Computed values

## SnVTeS2Se in #8
rVV10 results
magnetization M: 0.16 μ_B/atom

## SnAl2CaO6 in #164
r²SCAN+D3(BJ) results
electron effective mass: 0.44 mₑ

## manganese selenide in #194
DFT (LDA) results
remark: not the ground state
electronic DOS in a window of about ±0.2 eV centered on the Fermi energy: 0.924 states/eV per atom
mean Fermi speed: 2.724 10⁵ m/s
spin polarization near the Fermi level: -46.49 %
maximum spin magnetic moment on a single atom: 2.775 μB

## GaNiFeTi in #216
mBEEF results
remark: not the ground state
V/N: 12.3 Å3/atom

## CrTlF6 in #148
r²SCAN+rVV10 results
V/N: 12.9 Å3/atom

## NiPtTi2Si2 in #160, -1.2% axial strain in the [11-20] direction
BLYP results
strain energy per atom: 1.398 meV per atom
tension-positive uniaxial stress: -2.139 GPa

## ReSTe in F-43m, -1.5% uniaxial strain along [110]
hybrid DFT (HSE06) results
calculated smallest direct gap: 1.007 eV

## Nb3S4Se2 in #156
r²SCAN-L results
remark: doubtful: it includes the strain energy of another functional's geometry
E_f: -1.09 eV atom⁻¹

## HfZnCu2S4 in #82
PET-OMat-S (machine-learned potential) results
remark: without LO-TO splitting
top zone-centre optical mode: 364 cm-1

## Sr2Mg2ZnAu3In4 in Cm
DFT (r2SCAN) results
E_f: -0.52 eV atom⁻¹

## V2Si2O7 in #227
DFT (PBEsol) results
maximum spin magnetic moment on a single atom: 1.896 μB

## CH7N7O4 in #7, +0.75% isotropic strain within the (001) plane
r²SCAN+D3(BJ) results
calculated smallest direct gap: 2.731 eV

## C2H3AuClN in #11, at 1 GPa
r²SCAN+D3(BJ) results
maximum first-shell bond length around chlorine: 2.282 Å
ΔV/V0: -6.574 %

## Bi4Cd4Sr3BaS2 in #38
optPBE-vdW results
remark: doubtful
electronic DOS in a window of about ±0.4 eV centered on the Fermi energy: 0.405 states/eV per atom

## WLiNaO4 in #82, in the NaLiCrO4 lattice
LAK results
calculated energy band gap: 5.66 eV

## pyrite-type magnesium ditelluride
DFT (PBEsol) results
calculated smallest direct gap: 1.010 eV

## SnSi5N8 in #82, in the GeSi5N8 lattice
GW (G₀W₀@r²SCAN) results
calculated smallest direct gap: 5.552 eV

## Nb3TiCN3 in #160, -4.5% isotropic strain within the (10-10) plane
DFT (r2SCAN) results
electronic DOS in a window of about ±0.2 eV centered on the Fermi energy: 0.355 states/eV per atom
strain energy per atom: 83.51 meV per atom
avg. in-plane stress (+ = tension): -28.67 GPa

## strontium metatantalate in #12, biaxially strained by +1.5% in the (100) plane, cell otherwise fixed
DFT (r2SCAN) results
remark: doubtful
harmonic mean of the directional hole effective masses: 1.334 mₑ

## Sn3S4Te2 in P3m1, on the lattice of Mo3S4Te2
r²SCAN+D3(BJ) results
nearest-neighbor distance averaged over all atoms: 2.723 Å
average distance from the Sn site to its 6 nearest neighbors: 2.735 Å

## La2S2Te in P-3m1
PET-OMat-S (machine-learned potential) results
E_f: -2.05 eV atom⁻¹

## CrMoRu2N4 in #187
DFT (r2SCAN) results
mass density: 8.980 g/cc
nearest-neighbor distance averaged over all atoms: 2.080 Å
lattice parameter along the a axis: 2.812 Å
cell parameter along the c axis: 10.97 Å
average distance from the Ru site to its 6 nearest neighbors: 2.188 Å

## SnC14Si in #160
PET-MAD-S 1.6 (machine-learned potential) results
E_f: 0.63 eV atom⁻¹

## Ba3SrGe2O6 in P-3m1
SevenNet-0 (machine-learned potential) results
lowest optical phonon frequency at Γ (imaginary shown as negative): -103.9 cm-1

## Hg8SeTe7 in #42
CAM-B3LYP results
remark: doubtful: the run may have ended in a false, metastable or unconverged electronic or spin state
calculated energy band gap: 0.70 eV

## Ni3Pt3Ge4 in #8, at 5 GPa
MACE-MPA-0 (machine-learned potential) results
V/N: 14.5 Å3/atom

## S in P21/c, +1% biaxial strain in the (010) plane
r²SCAN+D3(BJ) results
remark: doubtful
harmonic mean of the directional hole effective masses: 1.555 mₑ

## C34H42N6NiS4 in #2, at 1.5 GPa
rVV10 results
remark: doubtful: the cell isn't fully relaxed
calculated smallest direct gap: 0.466 eV

## Ni2PtCo in #119
HSE12 results
calculated energy band gap: 0.00 eV

## NiNb2 in #129
DFT (r2SCAN) results
V/N: 15.5 Å3/atom

## Li2TlGaSe4 in Ama2
PET-OMAD-S (machine-learned potential) results
bulk modulus K: 32 GPa

## SnCd2PbS4 in #47
DFT (PBEsol) results
E_f: -0.48 eV atom⁻¹